Calculated properties

OH-terminated α-cristobalite SiO$_2$(101) (4.9 single silanols/nm²), etch step (*O)2SiF2 + HF(g) + H2O(g) → (*O)SiF3 + *OH + H2O(g) (HF breaking the Si-O back bond, with H2O as the proton's relay; once the site has reacted with 1 HF), simulation cell with a 1.63 nm² cross-section parallel to the surface
functional: ωB97M-V//r²SCAN+rVV10 with a CCSD(T) cluster correction
remark: r2SCAN+rVV10 missed its lab check on barriers; the saddle may be that of another motion
intrinsic barrier from the adsorbed state: 0.96 eV
transition-state energy relative to the separated reactants: -0.13 eV
reverse activation barrier relative to the adsorbed products: 0.76 eV

β-Si$_3$N$_4$(0001) (NH$_2$: 6.0/nm², NH: 6.0/nm²), reaction N-H* + N-Ta(NMe2)4* → (N)2Ta(NMe2)3* + HNMe2 (later ligand exchange; following N-H* + Ta(NMe2)5 → N-Ta(NMe2)4* + HNMe2; the grafted Ta is bonded to one NH of the surface), calculated in a cell of 1.50 square nanometers
functional: RPBE//r²SCAN+rVV10
remark: r2SCAN+rVV10 missed its lab check on barriers; may be largely strain
activation energy: 1.74 eV
activation barrier for the reverse reaction, starting from the adsorbed products: 1.23 eV